formula  system  method  remark  r(Ir-F) at the TS, bond formed [angstrom]  iridium-fluorine distance in the transition-state geometry, for the bond that breaks [angstrom]  lower bound for the TS imaginary mode (magnitude) [cm⁻¹]
F-covered Ir(111) (1.0 F atoms per nm² on the terrace)  etch step *IrF2 + *F → IrF3(g) (the Ir is an adatom, and takes F from the terrace), 1.02 nm² cell  r²SCAN+rVV10  the saddle may be that of another motion  2.94  1.95  33